Calculated properties

FE Hf0.5Zr0.5O2(111) (Pca2_1) between (111)-oriented rhodium plates with no voltage across them (6 cation planes thick, ordered alloy, fcc Rh strained to fit the film, abrupt single-domain model, polarization counted from cubic fluorite, with 1/2 F added for each outermost cation at its top interface, polarized away from the top interface, at the interface that the polarization points toward) was studied in r²SCAN+rVV10 (remark: not checked against measurements), where its areal density of O(film)–Rh(electrode) contacts equals 6.6 per nm², its closest O(film)···Rh(electrode) contact equals 2.01 Å, its average O(film)–Rh(electrode) contact distance equals 2.06 Å, its areal density of Zr(film)–Rh(electrode) contacts equals 17.7 per nm², its closest Zr(film)···Rh(electrode) contact equals 2.86 Å and its average Zr(film)–Rh(electrode) contact distance equals 3.36 Å.